According to AM05, Mg3ZnGa2P2N8 [P1] has an electron effective mass of 0.32 mₑ.
At the WC level, Ag2 Ga2 S5 Zn1 [No. 8] ((001) plane strained biaxially by -0.5%) shows an electron effective mass of 0.15 mₑ.
According to rVV10, C₃H₃BrN₂O₃ [No. 11] ((001) plane strained biaxially by +1%) has an electron effective mass of 4.43 mₑ.
At the r2SCAN level, Cs3 Ga1 O6 Tl2 [No. 12] ((010) plane strained biaxially by +0.75%) shows an electron effective mass of 0.31 mₑ.
According to HSE06, Ca1 F6 Ti1 [No. 225] ((001) plane strained biaxially by +2%) (remark: doubtful) has an electron effective mass of 5.06 mₑ.
According to r2SCAN+rVV10, Ca4Zr3O10 [I4/mmm] (at 4 GPa) has an electron effective mass of 0.53 mₑ.
According to HSE06+D3(BJ), Ag2N2C2SO [Pm] has an electron effective mass of 0.74 mₑ.
At the r2SCAN+D3(BJ) level, Al1 Cl6 La1 [No. 5] (remark: doubtful) shows an electron effective mass of 5.55 mₑ.
According to r2SCAN, Ge7 Pb1 Se1 Te7 [No. 8] (-1.5% [100] uniaxial strain) has an electron effective mass of 0.30 mₑ.
At the LDA level, As1 Ba1 Cd1 F1 [No. 129] shows an electron effective mass of 0.23 mₑ.
At the MGGAC level, C1 S2 [No. 136] (under 0.5 GPa pressure) (remark: doubtful) shows an electron effective mass of 1.15 mₑ.
Experimentally, unstrained Bi2Te3 (tetradymite, R-3m) has an electron mass of 0.58 m_e (density-of-states). At the r2SCAN+D3(BJ) level, Bi2Te3 [P-3m1] (-2% biaxial strain in the (0001) plane) (remark: doubtful) shows an electron effective mass of 0.14 mₑ.
Experimentally, unstrained HgSe (zinc blende, F-43m) has an electron mass of 0.03 m_e. According to r2SCAN+D3(BJ), cinnabar-type HgSe [P3221] (+1.2% shear strain between [11-20] and [1-100]) has an electron effective mass of 0.60 mₑ.
According to PBEsol, F1 Ge1 K1 O3 Sr1 [No. 187] has an electron effective mass of 0.52 mₑ.
At the r2SCAN+D3(BJ) level, SiH8 [I-4m2] (at 2 GPa) (remark: doubtful) shows an electron effective mass of 0.67 mₑ.
At the PBEsol level, Al4 As4 B3 P3 [No. 160] (+1.5% strain along [0001], no Poisson relaxation) (remark: doubtful: the gap is so narrow that the bands may be inverted) shows an electron effective mass of 0.32 mₑ.
At the GLLB-SC level, monoclinic Ba₂BiTaO₆ ((010) plane strained biaxially by +1.5%) shows an electron effective mass of 0.60 mₑ.
According to r2SCAN, K3 O4 Sb1 [No. 218] has an electron effective mass of 0.50 mₑ.
In the lab, O1 Sr1 (Fm-3m) at ambient pressure shows an electron mass of 0.77 m_e (polaron, Hall mobility). According to TASK, O1 Sr1 [No. 221] (under 20 GPa pressure) has an electron effective mass of 0.48 mₑ.
According to HSE06, Al2 C1 S1 [No. 122] has an electron effective mass of 0.31 mₑ.
According to SCAN, Br2 Cl4 Se1 Tl2 [No. 139] ((001) plane strained biaxially by +3%) has an electron effective mass of 0.57 mₑ.
According to LDA+U, SrBi2PbO6 [R3] (remark: doubtful) has an electron effective mass of 3.77 mₑ.
At the rev-vdW-DF2 level, Ba1 Hf1 S4 Sr1 [No. 63] (remark: doubtful) shows an electron effective mass of 0.25 mₑ.
According to r2SCAN+D4, C2 N2 Se3 [No. 62] has an electron effective mass of 0.72 mₑ.
At the PBEsol level, Al1 Cd1 P1 Te1 [No. 160] shows an electron effective mass of 0.11 mₑ.
At the r2SCAN-L level, ordered Ba₂.₅Sr₀.₅Ti₂O₇ [No. 38] (under 4.5 GPa pressure) shows an electron effective mass of 0.67 mₑ.
According to r2SCAN, ordered Ta₀.₂₅Nb₀.₇₅N [No. 8] has an electron effective mass of 0.49 mₑ.
At the SCAN+rVV10 level, Cs₂AgBiCl₆ double perovskite ((001) plane strained biaxially by -2.25%) shows an electron effective mass of 0.37 mₑ.
According to mBJ, KAgTlAlS4 [I-4] has an electron effective mass of 0.56 mₑ.
At the r2SCAN+D3(BJ) level, C₄H₅N₃O₂ [No. 1] (under 6 GPa pressure) (remark: doubtful) shows an electron effective mass of 2.14 mₑ.
According to EV93, Ca1 In2 O6 Si1 [No. 9] (-3.6% biaxial strain in (001), no Poisson relaxation) has an electron effective mass of 0.39 mₑ.
At the mBJ level, Ag2 Hg1 S1 Si1 Te3 [No. 8] shows an electron effective mass of 0.19 mₑ.